According to PBEsol, for the best-conducting or the mean polarisation, BaLa₂O₂ (I4/mmm) (wavelength: 555, thickness: 200) (remark: above a zero of ε1 at 0.78 eV that is too damped to count) has an energy of the lowest plasmon for the best-conducting or the mean polarisation of 10.38 eV.

According to ensemble Monte Carlo (on r2SCAN's valleys corrected by HSE06, with an input set by hand), cristobalite-like germanium diselenide (I-42d) (bands: hse06, direction: fastest, kelvin: 300, field: 20, length: 50, deformation: 0.5) (remark: with an input chosen by hand) has a maximum drift velocity of electrons of 0.62 10⁷ cm/s, a field at which electrons reach 90% of their maximum velocity of 85 kV/cm, a field at the electrons' peak velocity of 120 kV/cm, a fall of the electrons' velocity between the field of its maximum and twice that field of 23 %, a drift velocity of electrons at 20 kV/cm of 0.162 10⁷ cm/s and a mean energy of electrons at 20 kV/cm of 0.043 eV.

At the r²SCAN level, Ir4Cu (I4/m) shows a density of 20.11 g/cm³, an energy above competing phases of 50 meV/atom, a cohesive energy of 6.40 eV/atom and a states at Fermi level of 0.82 per eV per atom.

According to r²SCAN, the (011) face of Zr₂PtSi₂ (Immm) has a work function of 3.90 eV.

According to r2SCAN+U, TmHg₅ (Cmmm) has an energy of the trivalent state above the divalent one of -0.24 eV per ion and a shrinkage in volume from the divalent to the trivalent state of 6.4 %.

According to r2SCAN+rVV10, the (130) surface of AlSnF5 (Immm) has a surface energy of 0.33 J/m².

According to HSE06, ordered Mg₀.₂₅Cd₀.₅Zn₀.₂₅Se (I-4) has a calculated least direct gap of 2.23 eV.

According to r²SCAN, the (321) face of Ti₅AlSb₂ (I4/mcm) has a work function of 4.12 eV.